Simulation summary

Within DFT-PBEsol, orthorhombic AgAu2Sn (space group No. 36) is found to have a lattice parameter a of 3.157 Å, a b of 10.76 Å, a length of lattice vector c of 8.958 Å, a crystal density of 13.54 g/cm3 and a mean nearest-neighbour distance of 2.800 Å.
cubic TaMo2 (space group No. 227) was studied in DFT (r2SCAN), where its lattice parameter a equals 7.407 Å, its crystal density equals 12.19 g/cm3 and its mean nearest-neighbour distance equals 2.769 Å.
Within DFT-PBEsol, Mn2GaAl (space group P4/mmm) is found to have a lattice parameter a of 2.963 Å, a length of lattice vector c of 5.625 Å, a crystal density of 6.948 g/cm3 and a mean nearest-neighbour distance of 2.513 Å.
Sc3Co2Al4 (space group P-6) (spins ferromagnetic) was studied in DFT (r2SCAN), where its lattice parameter a equals 7.265 Å, its length of lattice vector c equals 3.239 Å, its crystal density equals 4.045 g/cm3 and its mean nearest-neighbour distance equals 2.549 Å.